Simulation summary

crystal, case, method, remark, initial-state Ga 1s binding-energy shift (relative to its element's mean in the defect-free film) [eV], initial-state Ga 1s binding-energy shift (relative to the same atom without the defect) [eV]
amorphous InGaZnO4, "Ga atom (bonded to 4 O; 2.48 Å from the defect) at interstitial H (charge -1; as a hydroxyl; nearest metals Ga at 2.5 Å, Ga at 2.7 Å, In at 2.7 Å, Zn at 2.7 Å and Ga at 2.8 Å)", r²SCAN, "not checked against measurements; a learned potential made the glass; it may ionize in a larger cell; metals trap two of the electrons, and in HSE06 such forms are almost never as stable as charge +1; includes a lasting rearrangement of the glass; without the cell's charged background, about 0.2 eV higher per unit of positive charge; with the core hole its sign may differ", 0.37, 0.29